gaseous ZrEt4, name: tetraethylzirconium by B2GP-PLYP-D3(BJ)//ωB97X-D3(BJ) (remark: not checked against measurements) -> IP_vert 8.53 eV, adiabatic ionization energy (rearranged cation) 7.18 eV, adiabatic electron affinity (EA_a) 0.01 eV, anion vertical detachment energy 0.54 eV